DFT-LDA gives a neutral Fe-on-Ge antisite (site 2 of 3) in ZrFe6Ge6 (space group P6/mmm) (39-atom cell) (remark: not the ground state) a DOS near EF (about ±0.4 eV) of 1.009 states/eV per atom, a spin polarization near EF of -40.16 %, a cell spin magnetic moment of 25.01 μ_B and a maximum site-projected spin moment of 2.504 μ_B.

AM05 predicts that TiNbSi2As2 (space group P4mm) has a DOS near EF (about ±0.4 eV) of 0.313 states/eV per atom.

r2SCAN+rVV10 predicts that a neutral Ge-on-Ni antisite defect (Ge_{Ni}) (12-fold site) in hexagonal Ni6Zn2Ge (space group #189) (27-atom cell) has a DOS near EF (about ±0.4 eV) of 0.742 states/eV per atom.

DFT-LDA gives tetragonal TiNi5Si (space group #123) a DOS near EF (about ±0.4 eV) of 0.397 states/eV per atom.

DFT (PBEsol) gives triclinic Ti3Rh3Pt3Cu2Pd (space group #2) a DOS near EF (about ±0.4 eV) of 0.373 states/eV per atom, a modulus of rigidity (Hill average) of 114.5 GPa, a modulus of elasticity (Hill average) of 295.8 GPa, a highest phonon frequency at q = 0 for the cell used in the calculation of 256.4 1/cm, an energy relative to the composition-weighted average of TiRhPtPd and TiRhPtCu in their Pmmm forms of -3.653 meV atom⁻¹ and a Voigt-Reuss-Hill Poisson ratio ν_VRH of 0.292.

DFT (PBEsol) gives orthorhombic CoAg4Al3 (space group #25) a DOS near EF (about ±0.4 eV) of 0.458 states/eV per atom.

DFT (PBEsol) predicts that Ru substituting for Co in CoPd7 (space group C2/m) (1 in 4) has a DOS near EF (about ±0.4 eV) of 1.453 states/eV per atom, a spin polarization near EF of -23.92 %, a cell spin magnetic moment of 14.61 μ_B and a maximum site-projected spin moment of 2.196 μ_B.

r2SCAN meta-GGA predicts that tetragonal Be12W (space group #139) has a DOS near EF (about ±0.4 eV) of 0.136 states/eV per atom.

HSE06+D3(BJ) gives As substituting for S in 2H-NbS2 (space group P63/mmc) (1 in 16) (remark: doubtful: the cells may differ in a second way, such as a distortion that only some of them made, so their differences needn't come from the stated change) a DOS near EF (about ±0.4 eV) of 0.446 states/eV per atom.

r2SCAN meta-GGA gives orthorhombic MgAu7Al2 (space group #69) a DOS near EF (about ±0.4 eV) of 0.281 states/eV per atom.

r2SCAN+D3(BJ) gives Cu substituting for Zn in Sc2ZnAl3 (space group P63/mmc) (1 in 6) a DOS near EF (about ±0.4 eV) of 0.646 states/eV per atom.

DFT (PBEsol) gives a substitutional Si impurity at the Ga site (Si_{Ga}) (site 2 of 3) in orthorhombic Ba2PtPd3Ga4 (space group #21) (1 in 12) a DOS near EF (about ±0.4 eV) of 0.529 states/eV per atom.

r2SCAN+SOC gives monoclinic Lu2AlGaC2 (space group #6) a DOS near EF (about ±0.4 eV) of 0.108 states/eV per atom.

DFT (PBEsol) predicts that neutral O in an interstitial position (O_{i}) in trigonal HfTaNbC3 (space group #156) (48-atom cell) has a DOS near EF (about ±0.4 eV) of 0.372 states/eV per atom.

HSE06 hybrid DFT gives a neutral Y monovacancy (V_{Y}) in cubic Mg3Y (space group #221) (32-atom cell) (remark: doubtful) a DOS near EF (about ±0.4 eV) of 0.641 states/eV per atom.

OFR2 gives a neutral Zr-on-Hf antisite defect (Zr_{Hf}) (site 4 of 4) in trigonal Hf4ZrS8Te2 (space group #156) (45-atom cell) (remark: doubtful) a DOS near EF (about ±0.4 eV) of 0.232 states/eV per atom.

rev-vdW-DF2 gives a substitutional As impurity at the Te site (As_{Te}) (next to 3 Hf) in trigonal Hf2TaSe4Te2 (space group #156) (1 in 8) a DOS near EF (about ±0.4 eV) of 0.343 states/eV per atom.

r2SCAN meta-GGA predicts that a neutral Fe monovacancy (V_{Fe}) (site 1 of 3) in hexagonal Fe7B3 (space group #186) (40-atom cell) has a DOS near EF (about ±0.4 eV) of 0.490 states/eV per atom, a spin polarization near EF of -32.77 %, a cell spin magnetic moment of 61.6 μ_B and a maximum site-projected spin moment of 2.614 μ_B.

WC predicts that trigonal Au2Cu3InSn6 (space group #164) has a DOS near EF (about ±0.4 eV) of 0.411 states/eV per atom.

HSE06 hybrid DFT predicts that La3Pt4Zn4 (space group C2/m) has a DOS near EF (about ±0.4 eV) of 0.433 states/eV per atom.

N12 predicts that a substitutional Nb impurity at the Al site (Nb_{Al}) in purple gold (AuAl2) (1 in 16) has a DOS near EF (about ±0.4 eV) of 0.309 states/eV per atom.

N12 predicts that Hf2CrSi2 (space group P4/mbm) has a DOS near EF (about ±0.4 eV) of 0.545 states/eV per atom.

r2SCAN+D3(BJ)+SOC gives a neutral Pt monovacancy (V_{Pt}) in tetragonal Sc2Pt2In (space group #127) (30-atom cell) a DOS near EF (about ±0.4 eV) of 0.603 states/eV per atom.

HLE17 predicts that a substitutional Cd impurity at the Nb site (Cd_{Nb}) in D022 NbPd3 (11.1% Cd) has a DOS near EF (about ±0.4 eV) of 0.603 states/eV per atom.

DFT (PBEsol) predicts that cubic ScHfRuNi (space group #216) has a DOS near EF (about ±0.4 eV) of 0.646 states/eV per atom.

HSE06 hybrid DFT gives a neutral Al monovacancy (V_{Al}) in trigonal Sc3CoAl3Sn2 (space group #157) (27-atom cell) a DOS near EF (about ±0.4 eV) of 0.285 states/eV per atom.

DFT (PBEsol) predicts that a substitutional Nb impurity at the Mo site (Nb_{Mo}) (site 1 of 2) in trigonal WTiMo2S8 (space group #156) (1 in 6) has a DOS near EF (about ±0.4 eV) of 0.212 states/eV per atom.

DFT-LDA predicts that tetragonal YSc6Se7S (space group #115) (middle pair) has a DOS near EF (about ±0.4 eV) of 0.511 states/eV per atom.

HSE06 hybrid DFT gives monoclinic TaNb11 (space group #10) a DOS near EF (about ±0.4 eV) of 1.196 states/eV per atom.

DFT (PBEsol) gives a substitutional Ag impurity at the In site (Ag_{In}) in hexagonal CePd2In (space group #194) (1 in 8) a DOS near EF (about ±0.4 eV) of 2.526 states/eV per atom, a spin polarization near EF of 41.38 %, a cell spin magnetic moment of 4.361 μ_B and a maximum site-projected spin moment of 0.484 μ_B.

DFT (PBEsol) gives a neutral Ge self-interstitial (Ge_{i}) in tetragonal CaPdRuGe2 (space group #119) (25-atom cell) a DOS near EF (about ±0.4 eV) of 0.458 states/eV per atom.

r2SCAN+rVV10 gives Cd substituting for Cu (next to 4 Au, 4 Cu and 4 Zn) in Au2Cu3Zn3 (space group Pmmm) (1 in 12) (remark: doubtful) a DOS near EF (about ±0.4 eV) of 0.250 states/eV per atom.